Simulation summary

When TiTa₃Si₂C₆ (P3m1) is calculated with DFT-r2SCAN, the formation energy is -0.14 eV per atom.